Calculated properties

crystal  symmetry  theory  calculated band gap [eV]
Nb₂Mo₅Co  Pmmm  DFT-PBEsol  0.00